First-principles data

Compound	Functional	Remark	Result
PdTe(10$\bar{1}$0) [P6$_{3}$/mmc] covered by Mg(0001) [P6$_{3}$/mmc]	r²SCAN+rVV10	-	work per unit area to separate the interface into two free surfaces 1.40 J/m²; shortest nearest-neighbor distance across the interface 2.55 Å; work function difference (Mg minus PdTe) -1.09 eV
P-6m2 TaN(10-11) on C2/c ZrMo2O8(001)	r²SCAN+rVV10	this method failed a lab check: work of separation	work per unit area to separate the interface into two free surfaces 3.57 J/m²
Ca$_{3}$VN$_{3}$(010) [Cmcm] covered by Ag(111) [Fm$\bar{3}$m]	r²SCAN+rVV10	this method failed a lab check: work of separation	work per unit area to separate the interface into two free surfaces 1.05 J/m²
NaAlF$_{4}$(010) [Cmcm] covered by BaBiO$_{3}$(111) [C2/m]	r²SCAN+rVV10	-	work per unit area to separate the interface into two free surfaces 0.619 J/m²; shortest nearest-neighbor distance across the interface 2.23 Å; interfacial dipole shift 0.712 eV
Al-ended Ti$_{2}$AlC(0001) with an Ag(001) overlayer	r²SCAN+rVV10	-	reversible work per unit area to separate the interface into two free surfaces 2.21 J/m²; work of adhesion (lesser of the work of separation and twice the metal surface energy) 2.21 J/m²; equilibrium contact angle 45.3 degrees; vertical distance across the interface 2.00 Å
InP(110) [F$\bar{4}$3m] covered by KMgH$_{3}$(110) [Pm$\bar{3}$m]	r²SCAN+rVV10	-	work per unit area to separate the interface into two free surfaces 0.980 J/m²; shortest nearest-neighbor distance across the interface 1.90 Å; interfacial dipole shift -1.16 eV
Fm-3m KCl(100) on I-42d AgAlTe2(110)	r²SCAN+rVV10	-	work per unit area to separate the interface into two free surfaces 0.221 J/m²; shortest nearest-neighbor distance across the interface 2.23 Å; interfacial dipole shift -1.05 eV
PbF$_{2}$(111) [Fm$\bar{3}$m] covered by La(0001) [P6$_{3}$/mmc]	r²SCAN+rVV10	this method failed a lab check: work of separation	work per unit area to separate the interface into two free surfaces 4.73 J/m²
W(100) [Im$\bar{3}$m] covered by WP$_{2}$(010) [Cmc2$_{1}$]	r²SCAN+rVV10	-	work per unit area to separate the interface into two free surfaces 4.64 J/m²; shortest nearest-neighbor distance across the interface 2.40 Å; work function difference (WP$_{2}$ minus W) 0.837 eV
Lu$_{2}$O$_{3}$(110) [Ia$\bar{3}$] covered by PbSe(110) [Fm$\bar{3}$m]	r²SCAN+rVV10	-	work per unit area to separate the interface into two free surfaces 0.774 J/m²; shortest nearest-neighbor distance across the interface 2.27 Å; interfacial dipole shift 0.938 eV
Sm(0001) [P6$_{3}$/mmc] covered by NdTe(100) [Fm$\bar{3}$m], fit 2	r²SCAN+rVV10	-	work per unit area to separate the interface into two free surfaces 1.51 J/m²; shortest nearest-neighbor distance across the interface 3.25 Å; work function difference (NdTe minus Sm) -0.413 eV
HfO$_{2}$(010) [Pbca] covered by HfZrO$_{4}$(001) [P$\bar{1}$] [baddeleyite (001)]	r²SCAN+rVV10	-	work per unit area to separate the interface into two free surfaces 3.40 J/m²; shortest nearest-neighbor distance across the interface 2.03 Å; interfacial dipole shift 0.194 eV